Simulation summary

formula	case	theory	remark	⁶⁷Zn NMR quadrupolar coupling parameter C_Q [MHz]
amorphous InGaZnO4	Zn atom (bonded to 4 O; 3.47 Å from the defect) at an O vacancy (charge 0; the missing O was bonded to 2 Ga and 2 Zn; nearest metals Ga at 1.4 Å, Zn at 1.6 Å, Zn at 2.3 Å, Ga at 2.4 Å and Zn at 3.5 Å)	HSE06 on r2SCAN geometries	such values missed their lab check; a learned potential made the glass	-18.4